monoclinic ZrO2, vacancy-Cl pair (V(O)–Cl(O)), charge 0, spin 1/2, on the O site with 3 Zr at a mean 2.09 Å and the O site with 3 Zr at a mean 2.09 Å, about C1 symmetry, nucleus: Zr with 7 O at 2.06 to 2.25 Å, 3.36 Å from the atom with the most spin; r2SCAN on HSE06 geometries (remark: not checked against measurements); e²qQ/h (⁹¹Zr) -27.8 MHz
protonolysis reaction Ni(OH)Cl(g) + H2O(g) → Ni(OH)2(g) + HCl(g); collision-limit rate theory on PBE0-D3(BJ)//ωB97X-D3(BJ) (remark: the same calculation in ωB97M-V missed its lab check on rates; no saddle was found, and the real rate may be far lower); base-10 logarithm of an upper limit to the limiting high-pressure rate constant k∞ in cm³ molecule⁻¹ s⁻¹ at 100 °C -20.6; base-10 logarithm of an upper limit to the limiting high-pressure rate constant k∞ in cm³ molecule⁻¹ s⁻¹ at 200 °C -18.3; base-10 logarithm of an upper limit to the limiting high-pressure rate constant k∞ in cm³ molecule⁻¹ s⁻¹ at 300 °C -16.8; base-10 logarithm of an upper limit to the limiting high-pressure rate constant k∞ in cm³ molecule⁻¹ s⁻¹ at 400 °C -15.7
β-PbF2(111), reaction Pb* + 2 F* + Ga(NMe2)3(g) → Pb vacancy + PbF(NMe2)(g) + GaF(NMe2)2(g) at a top Pb atom (originally bonded to 7 F), 1.35 nm² cell; rev-vdW-DF2//r2SCAN+rVV10 (remark: r2SCAN+rVV10 missed its lab check on which materials etch; may include a rearrangement of the surface; the vacancy's form may be peculiar to r2SCAN+rVV10); overall reaction energy, normalised to the number of atoms removed 3.27 eV
a-C:H network whose H atomic fraction is 36% (represented by C96H54), reaction C=C + HBr → C(Br)-CH of one molecule with one C=C bond, at one 1.37 Å bond picked for a low product, with the attacked C bonded to 1 H and 2 C, and the double bond's other C to 3 C at angles of 108° and 127° to the bond; r2SCAN+rVV10 (remark: the glass is a bond-switching model; the highest of 2 saddles); ZPE of the transition state minus that of the free gas and the empty glass 0.09 eV
amorphous In-Ga oxide (In:Ga = 2:1), O atom (bonded to 3 In and 1 Ga at 1.91 to 2.30 Å), defect-free, quenched sample 5; r2SCAN with semicore states (remark: such values missed their lab check; a learned potential made the glass); oxygen-17 quadrupolar coupling C_Q -3.58 MHz
bare monoclinic HfO2(001), N atom (in C10H30N5Ta; bonded to 2 C and Ta; one of 3 alike) of reacted Ta(NMe2)5 (split into C8H24N4Ta (on Hf and O) and C2H6N (on Hf)), coverage 0.95 per nm²; HSE06 ΔSCF on r2SCAN+rVV10 geometries (remark: not checked against measurements; the surface is metastable, as it has a lower form; includes a rearrangement of the slab; other products may be lower); nitrogen 1s core-level binding-energy shift relative to N bonded to 2 C and Ta in gaseous Ta[N(CH3)2]5, mean of 5 atoms of this kind 0.48 eV
ZrC (No. 225), Co diffusion via vacancies, on Zr's site, paired with a vacancy of Zr; PBEsol on r2SCAN geometries (remark: not checked against measurements; a lower path may be missing; activation energies built on it missed their lab check); 3D migration barrier 4.49 eV; maximum saddle-point energy of the dopant-moving jumps, with the lowest dopant–vacancy pair as zero 4.39 eV
polar o-ZrO2 co-doped on the cation sublattice with Mg (6.25%) and Ta (12.5%), stress-free, one quasi-random Zr26Ta4Mg2O64 cell, single domain, axis 1 the long one and 3 along the polarization as counted from fluorite; r2SCAN+rVV10; clamped-ion piezoelectric stress constant e33 0.62 C m⁻²; e33 − e33^(0), with e33^(0) the clamped-ion term -2.36 C m⁻²; clamped-ion elastic constant C33 432 GPa
cassiterite (SnO2), H-In pair (H(i)–In(Sn)), charge +1, spin 1/2, about C1 symmetry, nucleus: Sn with 6 O at 2.01 to 2.18 Å, 2.18 Å from the atom with the most spin; DD-PBE0 on HSE06 geometries (remark: the isotropic part lacks core polarization); a_iso(¹¹⁹Sn) 107 MHz; ¹¹⁹Sn dipolar hyperfine coupling T (A∥ = a_iso + 2T) 5.54 MHz
interstitial O in a-InGaZnO4 cooled at a rate of 270 K ps⁻¹, at a site where it rests at charge 0 as a peroxide ion, with O bonded to Zn at 1.94 Å, Zn at 1.98 Å, and O bonded to Zn at 1.93 Å, In at 2.15 Å; HISS (remark: a learned potential made the glass; not checked against measurements, and a related check on crystals missed; a single hole may be bound too weakly; one site in one model; includes a lasting rearrangement of the glass); (-1/-2) charge transition level below the CBM 1.29 eV; (-1/-2) charge transition level above the VBM 1.95 eV
a layer of atomic O on the Co/Si-terminated CoSi(100) surface, 5.1 O atoms/nm²; r2SCAN+rVV10 on rescaled rev-vdW-DF2 geometries (remark: the same calculation in rev-vdW-DF2 missed its lab check on pure metals; the slab may have a lower magnetic state; the clean slab may be magnetic); E_ads per O atom vs. gas-phase H2O − H2, negative when exothermic -0.35 eV
nitrogen substituting for oxygen in amorphous gallium zinc oxide with Ga:Zn = 1:2, at an O site originally bonded to Ga at 1.89 Å, Ga at 1.95 Å, Zn at 2.09 Å, Zn at 2.15 Å; HSE06 (relaxed in HSE06) (remark: a learned potential made the glass; not checked against measurements, and a related check on crystals missed; one site in one model; may include the glass's own relaxation); (+1/0) charge transition level below the CBM 0.64 eV; (0/-1) charge transition level below the CBM 1.22 eV; (+1/-1) charge transition level above the VBM 1.89 eV; (+1/0) charge transition level above the VBM 2.17 eV; (0/-1) charge transition level above the VBM 1.60 eV
interstitial Zr in amorphous Ta40W35Si25, relaxed from the largest voids, mean over sites; DFT (r2SCAN) (remark: a learned potential made the glass); Bader charge of Zr at rest 1.09 e; Bader volume of Zr at rest 14.2 Å3; Zr magmom, relaxed site 0 μ_B; dNN of Zr at its relaxed site 2.57 Å
conversion of HF + SiF3(OAl(OH)2(H2O)) to SiF4 + Al(OH)3(H2O) in water, undissociated molecules at 1 mol/L in pure water, no explicit solvent; PBE0-D3(BJ)/SMD//B3LYP-D4 (remark: checked against only a few measurements; the continuum hydrates HF too weakly); Gibbs free energy of reaction at 25 °C 17.3 kJ mol⁻¹
Ge–Ge bond scission in the Ge model cluster Ge(OH)F2–GeH3 by F⁻(aq), 3 further explicit waters, etchant at 1 mol/L, associative path; PBE0-D3(BJ)/SMD//B3LYP-D4 (remark: this method missed its lab check); Gibbs free energy of the reactant complex relative to the separated reactants at 25 °C 27.6 kJ mol⁻¹; Gibbs energy of the first transition state relative to the separated reactants (Ge-F forms and Ge-O forms, 25 °C) 95.7 kJ/mol; Gibbs free energy of the first intermediate (adduct) relative to the separated reactants at 25 °C 42.0 kJ mol⁻¹; Gibbs free energy of TS2 (Ge–Ge bond cleavage) relative to the separated reactants at 25 °C 142.6 kJ mol⁻¹; ΔG(separated reactants → Int2) at 25 °C, with the bond cleaved and a new substituent on the central atom 122.2 kJ mol⁻¹; Gibbs free energy change at 25 °C from the separated reactants to the third transition state (2 H transfers) 120.9 kJ mol⁻¹
gas-phase dissociation SeMe(NiPr2) → SeMe + NiPr2; r2SCAN-D4//ωB97X-D3(BJ) (remark: not checked against measurements); D_0 1.73 eV
zinc blende AlN with Mg on 6.25% of the cation sites and Mo on 2.08% of the cation sites, stress-free, one quasi-random Al44Mg3MoN48 cell; DFT-PBEsol (remark: not checked against measurements); a-axis length 4.404 Å
Te-substituted BP (F-43m, 1.56% Te occupancy on the P site, 6.7×10²⁰ cm⁻³), periodic array of neutral dopants, at the undoped r2SCAN lattice, no spin-orbit coupling; TASK on r2SCAN geometries (remark: the same calculation in HSE06 missed its lab check); calculated doping-induced change in the separation of the host-like conduction and valence band edges -0.036 eV
N on O's site near the interface of amorphous HfO2 on amorphous InGa3Zn2O8, 1.9 Å into the amorphous HfO2 from interface 1, at a site bonded to 3 Hf + 1 Zn; hybrid DFT (HSE06) (remark: one site in one model); net spin magnetic moment in charge state 0 1 μ_B; shortest interatomic distance from the N atom to a bonded neighbour, Zn, charge state 0 2.055 Å; Q(N) from IAO analysis, charge state 0 -0.82 e; peak single-atom spin from Hirshfeld population analysis, on N, in the 0 charge state 0.62 μ_B
a-InGaZnO (In:Ga:Zn = 2:3:1), O atom (bonded to 3 In and 1 Zn; 3.74 Å from the defect) at an O vacancy (charge 0; the missing O was bonded to 3 In and 1 Ga; nearest metals In at 1.7 Å, In at 2.3 Å, Ga at 2.5 Å, Ga at 2.8 Å and In at 2.8 Å); DFT (r2SCAN) (remark: such values missed their lab check; a learned potential made the glass); oxygen-17 quadrupolar coupling C_Q 1.46 MHz; ηQ 0.07
CH3OH* + F* → CH3O* + HF* on Mo(321) predosed to 10.8 F per nm², 1.11 nm² cell; RPBE//rev-vdW-DF2 (remark: it binds differently on the clean surface); ΔEa,app (covered − clean), with gas-phase reference states 1.62 eV
α-cristobalite SiO2(101) surface with 4.9 single silanol groups/nm², reaction O-AlMeCl* + H2 → O-AlHCl* + CH4 (co-reactant's ligand exchange; following O-H* + AlMe2Cl → O-AlMeCl* + CH4; the grafted Al is bonded to one O and one OH of the surface), 1.63 nm² cell; r2SCAN+rVV10 (remark: charges from the smooth valence density); transition-state Bader charge of the reacting aluminum atom 2.45 e; transition-state Bader charge of the reacting carbon atom -0.48 e
gas-phase dissociative ionization e⁻ + V(O)Et3 → V(O)Et2⁺ + C2H5 + 2 e⁻; ωB97M-V//ωB97X-D3(BJ) (remark: not checked against measurements); thermodynamic threshold energy at 0 K 9.05 eV
Cl-covered Cu(111) (9.1 Cl nm⁻², added to the bare surface), one impact of a neutral 15 eV Ar atom, incident along the normal, on a line that passes 0.84 Å from Cl 1.6 Å above the top and 0.17 Å from Cu 0.4 Å below the top, slab at 0 K, at the moment of the greatest force on the projectile; r2SCAN molecular dynamics (remark: the total energy wasn't well conserved; one trajectory, not a mean); kinetic energy E_kin of the bombarding particle 5.63 eV
OH-terminated anatase TiO2(001) with 4.7 terminal OH groups per nm², reaction O-Ti(OiPr)3* → O-TiH(OiPr)2* + Me2C=O (β-hydride elimination; following O-H* + Ti(OiPr)4 → O-Ti(OiPr)3* + iPrOH; the grafted Ti is bonded to one O and one OH of the surface), 1.28 nm² cell; transition-state theory on r2SCAN+rVV10 (remark: not checked against measurements; the products lie above the transition state; the saddle may be that of another motion); log k (base 10, s⁻¹), 100 °C -14.6; log k (base 10, s⁻¹), 200 °C -8.7; log k (base 10, s⁻¹), 300 °C -4.9; log k (base 10, s⁻¹), 400 °C -2.2
zinc-blende AlAs (F-43m), Ni on Al's site, in its lowest form at each charge; hybrid DFT (HSE06) (remark: not checked against measurements); relaxation volume ΔV_rel of the -1 charge state, Fermi energy at the valence band edge -1.9 Å3; V_rel (q = -1, EF = CBM) 1.5 Å3; rate of change of the formation energy with equibiaxial tensile strain in (001), charge -1, Fermi level at the top of the valence band 9 meV/%; strain derivative of the defect formation energy for uniaxial stress along [110] (tensile strain positive), charge state -1, EF at the VBM, minimum over defect orientations -8 meV/%; strain coefficient of the formation energy (tension positive) for uniaxial loading along [110] with free lateral relaxation, most positive over orientations, charge -1, Fermi level at EV 17 meV/%
gaseous Ru(chd)(CO), name: carbonyl(1,3-cyclohexadiene)ruthenium; binary-encounter-Bethe (BEB) theory on G0W0 levels//ωB97X-D3(BJ) (remark: not checked against measurements); total electron ionization cross section at 8 eV 0.119 Å²; total electron ionization cross section at 10 eV 1.34 Å²; total electron ionization cross section at 12 eV 2.90 Å²; total electron ionization cross section at 15 eV 5.92 Å²; total electron ionization cross section at 20 eV 11.5 Å²; total electron ionization cross section at 30 eV 19.2 Å²
reaction RuCp2* → Ru(cyclo[CCHCHCHCH])(Cp)* + H* on Ru(10-15) precovered with 1.8 (Cp) per nm², 1.69 nm² cell; harmonic transition-state theory on r2SCAN+rVV10//rev-vdW-DF2 (remark: the same calculation in rev-vdW-DF2 missed its lab check on clean surfaces' barriers; an adsorbate's ring lies on the surface, and has nearly left its metal; may be too fast, as any rise to the separated fragments isn't counted); log10(k1/s⁻¹), forward step, T = 200 °C 10.2; log10(k1/s⁻¹), forward step, T = 300 °C 10.7; log10(k1/s⁻¹), forward step, T = 400 °C 11.1
amorphous In-Zn oxide (In:Zn = 2:1), In atom (bonded to 6 O; 3.64 Å from the defect) at interstitial H (charge -1; as H on metal; nearest metals Zn at 1.7 Å, In at 2.0 Å, Zn at 2.5 Å, In at 3.1 Å and In at 3.3 Å); DFT (r2SCAN) (remark: such values missed their lab check, which had only other elements; a learned potential made the glass; usually not the lowest form at this charge; includes a lasting rearrangement of the glass); ¹¹⁵In nuclear quadrupole coupling constant (C_Q) -258 MHz; ηQ 0.82
Ag (No. 225), Zn solute substituting for Ag at the edge dislocation with Burgers vector 1/2⟨110⟩, Burgers vector 1/2⟨110⟩, line along ⟨112⟩, glide plane (111), one defect per 9.9 Å of line; r2SCAN on PBEsol geometries (remark: this method missed its lab check); defect–dislocation binding energy, positive for attraction 0.14 eV
niobium in place of an copper atom in amorphous Cu50Ta50, mean over sites; DFT (r2SCAN) (remark: not checked against measurements; a learned potential made the glass; only 1 site gave a value; sites were chosen for an easy hop of the host's atom); binding energy to a neighboring Cu vacancy (positive = attractive) -0.18 eV; vacancy exchange barrier with a neighboring Cu vacancy 0.63 eV
ZB InP, Sb dopant on an In site, net spin 1 μB at charge +1 and 0 μB at charge 0; DD-r2SCAN + one-dimensional multiphonon theory with HSE06 coupling (remark: such values missed their lab check badly, and real capture can be far faster); direct MPE electron capture cross section at room temperature (initial charge +1) 2.8e-13 cm²